DFT results

r2SCAN gives TiMoGeC3 (P3m1) a density of states within about 0.4 eV of the Fermi level of 0.166 states/eV per atom.
HSE06 predicts that monoclinic MgAgSeSO6 (Cm) has a density of states within about 0.4 eV of the Fermi level of 0.184 states/eV per atom.
HSE06 predicts that monoclinic La3FeNiAu2 (Cm) (remark: not the ground state) has a density of states within about 0.4 eV of the Fermi level of 0.608 states/eV per atom, a spin polarisation near the Fermi level of -6.18 % and a largest spin moment on one atom of 3.084 μB.
rev-vdW-DF2 predicts that monoclinic Hf2ZrTi3N6 (C2/m) (uniaxially strained by +1.6% along [100]) has a density of states within about 0.4 eV of the Fermi level of 0.402 states/eV per atom.
LDA gives SrCu2O3 (Cmmm) (at 15 GPa) a density of states within about 0.4 eV of the Fermi level of 0.286 states/eV per atom.
HSE06 predicts that tetragonal VPd2Pt (P4/mmm) has a density of states within about 0.4 eV of the Fermi level of 0.457 states/eV per atom, a spin polarisation near the Fermi level of 28.77 %, a highest zone-centre vibration of the computed cell of 243.3 cm⁻¹, a largest spin moment on one atom of 1.692 μB and an energy of mixing from VPt3 and VPd3 in the Pm-3m structure of -7.440 meV/atom.
r2SCAN gives monoclinic Ba2MgInAu4Zn4 (C2/m) a density of states within about 0.4 eV of the Fermi level of 0.419 states/eV per atom, a highest zone-centre vibration of the computed cell of 215.8 cm⁻¹ and an energy of mixing from BaMgAu2Zn2 and BaInAu2Zn2 in the P-3m1 structure of -0.686 meV/atom.
vdW-DF3-opt1 predicts that tetragonal ordered ZrTe0.25Se0.75 (I4mm) has a density of states within about 0.4 eV of the Fermi level of 0.574 states/eV per atom and an energy of mixing from ZrTe and ZrSe in the P4/nmm structure of 19.59 meV/atom.
r2SCAN+rVV10 gives Ti2Mo2Se5Te3 (P3m1) (+1% biaxial strain in the (0001) plane) a density of states within about 0.4 eV of the Fermi level of 0.302 states/eV per atom, an energy relative to the unstrained cell of 2.157 meV/atom and a mean in-plane stress, positive in tension of 1.567 GPa.
r2SCAN gives monoclinic SrIrZn2 (Cm) a density of states within about 0.4 eV of the Fermi level of 0.462 states/eV per atom.
r2SCAN gives orthorhombic ScCoAgZn (Imm2) a density of states within about 0.4 eV of the Fermi level of 0.444 states/eV per atom, a spin polarisation near the Fermi level of 12.83 %, a highest zone-centre vibration of the computed cell of 252.7 cm⁻¹ and a largest spin moment on one atom of 1.611 μB.
optB86b-vdW gives monoclinic Na2AgAuF4 (Pm) a density of states within about 0.4 eV of the Fermi level of 0.246 states/eV per atom.
PBEsol+SOC gives Co3NiCu2Sn2 (Fmmm) a density of states within about 0.4 eV of the Fermi level of 1.047 states/eV per atom, a largest spin moment on one atom of 0.627 μB and a largest orbital moment on one atom, in size of 0.046 μB.
r2SCAN predicts that orthorhombic TiZr2N (Immm) has a density of states within about 0.4 eV of the Fermi level of 0.678 states/eV per atom and a highest zone-centre vibration of the computed cell of 620.8 cm⁻¹.
MVS predicts that cubic MgInGa4S8 (F-43m) has a density of states within about 0.4 eV of the Fermi level of 0.175 states/eV per atom.
PBEsol predicts that hexagonal Ni3Sb (P63/mmc) has a density of states within about 0.4 eV of the Fermi level of 0.803 states/eV per atom and a highest zone-centre vibration of the computed cell of 265.9 cm⁻¹.